First-principles data

With rev-vdW-DF2, we obtain for CF3CO on I-precovered Ir(111) (2.9 I/nm²) (1.03 nm² of surface per periodic cell) a minimum adsorbate–surface O–Ir distance of 2.07 Å, a minimum adsorbate–surface C–Ir distance of 2.12 Å, an adsorbate O–C bond length of 1.33 Å, an intra-adsorbate C–C bond length of 1.54 Å and an adsorbate C–F bond length of 1.36 Å.